{"formula": "FePSe", "sg": "P21/c", "xc": "r²SCAN", "volume [Å3/atom]": 14.5}
{"formula": "NaAg2IrCl8", "sg": "P2/m", "xc": "r2SCAN+rVV10", "volume [Å3/atom]": 22.9}
{"formula": "orthorhombic La3Ga3Al2", "sg": "Cmcm", "xc": "r²SCAN", "volume [Å3/atom]": 25.6}
{"formula": "tetragonal Fr2HgF5", "sg": "P4/mmm", "xc": "r²SCAN", "volume [Å3/atom]": 24.7}